DFT results

r²SCAN gives Ru on Ga's site in zinc-blende GaAs (space group F-43m) (charge +1) a Bader charge of As (mean over 4 atoms 2.4 Å from the defect's centre) of -0.46 e and a Bader charge of Ga (mean over 11 atoms 4.0 Å from the defect's centre) of 0.65 e. r²SCAN predicts that As substituting for Si at the (0001) single Shockley-type stacking fault, (4,2) in Zhdanov notation, in SiC (space group P6₃mc, #186) (6H polytype, Zhdanov numbers counted towards the Si face, charge +1) has a Bader charge of As (on the site nearest the fault plane) of 1.38 e, a distance from As to its nearest atom (on the site nearest the fault plane) of 1.926 Å, a Bader charge of As (far from the fault) of 1.41 e and a distance from As to its nearest atom (far from the fault) of 1.923 Å. r2SCAN on r2SCAN+rVV10 geometries gives an As atom (bonded to 3 H, and to Ru of the surface) of intact adsorbed AsH3 on Ru(0001) surface with a 1/4 ML p(2×2) oxygen adlayer in hcp hollow sites (coverage 0.99 per nm²) (remark: at best metastable, as a reacted form is lower) a Bader charge of As (ground state) of 0.79 e, a Bader charge of As (with the core hole, counting its charge) of 0.47 e and an adsorbate's gain of Bader electrons with the core hole (which overstates the charge transfer) of 0.70. r²SCAN gives Si on Ga's site in CuAu-I ordered InGaAs2 (space group P-4m2) (In and Ga in alternate (001) planes (the real alloy is mostly random), charge +1, atom: As with 1 Si at 2.40 Å, 1 Ga at 2.53 Å and 2 In at 2.66 Å, 2.4 Å from the defect) a Bader charge of As (ground state) of -0.77 e and a change in the Bader charge of As (from the perfect crystal) of -0.08 e.